Th2PaP4(312) slab (space group #122) / r²SCAN / surface energy γ: 1.26 J/m2
Zn4V2O9(001) slab (space group #4) / r²SCAN / surface energy γ: 0.96 J/m2
Mo6ZnP(210) slab (space group #200) / r²SCAN / surface energy γ: 2.77 J/m2
LaY2S4(001) slab (space group #63) / r²SCAN / surface energy γ: 0.71 J/m2
LaB2C2(112) slab (space group #127) / r2SCAN+rVV10 / surface energy γ: 1.93 J/m2
Cs2NbI4F2(100) slab (space group #139) / r2SCAN+rVV10 / surface energy γ: 0.18 J/m2
Pm2Sn2O7(331) slab (space group #227) / r2SCAN+rVV10 (remark: may be polar) / surface energy γ: 1.81 J/m2
Zn2SnGeAs4 (space group I-4), (211) surface / r²SCAN / surface energy γ: 0.73 J/m2
Zn2Ge3O8(130) slab (space group #36) / r²SCAN / surface energy γ: 1.18 J/m2
AlSbO3(0001) slab (space group #182) / r2SCAN+rVV10 / surface energy γ: 0.13 J/m2
Pd2RhTe3(001) slab (space group #62) / r²SCAN / surface energy γ: 0.50 J/m2
Ca7NdAl4Ta4O24(001) slab (space group #1) / r2SCAN+U (remark: may be polar) / surface energy γ: 1.38 J/m2
SrCu2Al3(11-21) slab (space group #191) / r²SCAN / surface energy γ: 1.19 J/m2
LiAu7(116) slab (space group #139) / r²SCAN / surface energy γ: 0.92 J/m2
YBiW2N6(02-21) slab (space group #146) / r²SCAN / surface energy γ: 1.21 J/m2
Ac3Cu4Si4(112) slab (space group #115) / r²SCAN / surface energy γ: 1.05 J/m2
Cs2Li2CuGaSe4(010) slab (space group #21) / r²SCAN (remark: may be polar) / surface energy γ: 0.82 J/m2
La6(NH2)2As5(100) slab (space group #14) / r2SCAN+D4 / surface energy γ: 0.14 J/m2
Ba4HfO6(10-11) slab (space group #167) / r²SCAN / surface energy γ: 0.84 J/m2
LiCu3AlSbO6(110) slab (space group #5) / r²SCAN (remark: may be polar) / surface energy γ: 1.14 J/m2
CaB2O4 (space group P63), (10-10) surface / r²SCAN / surface energy γ: 1.32 J/m2
ZnGa2SnN4 (space group Pmn21), (100) surface / r2SCAN+rVV10 / surface energy γ: 1.99 J/m2
NbMoO4 (space group I41md), (100) surface / r²SCAN / surface energy γ: 0.99 J/m2
Ba4Nd2Cu5TaO14(001) slab (space group #127) / r²SCAN / surface energy γ: 1.37 J/m2
Sr23ZnZr4O32(010) slab (space group #8) / r²SCAN / surface energy γ: 1.34 J/m2
Tl8TiO6(3-1-21) slab (space group #148) / r2SCAN+rVV10 / surface energy γ: 0.34 J/m2
Pb2TiGeO6(100) slab (space group #225) / r²SCAN / surface energy γ: 0.80 J/m2
CaBe2Ge2-type TbIr2Si2(100) slab / r²SCAN / surface energy γ: 1.87 J/m2
Ti2MnCo3(20-25) slab (space group #166) / r²SCAN / surface energy γ: 2.48 J/m2
Cs2BaSiO4(110) slab (space group #12) / DFT-LDA / surface energy γ: 0.52 J/m2
LiNiSn (space group Pnma), (101) surface, no spin / r²SCAN / surface energy γ: 0.76 J/m2
In7HfGe7BO28(10-1) slab (space group #1) / r²SCAN / surface energy γ: 1.08 J/m2